Simulation summary

Compound; Functional; Remark; E_seg relative to the same defect in bulk NiAl (negative = bound) [eV]
migration of the complex of substitutional Mg and a vacancy on Ni sites along the Σ3 (111) symmetric tilt grain boundary about [1-10] in CsCl-structured NiAl; GGA-PBEsol; not checked against measurements; -0.83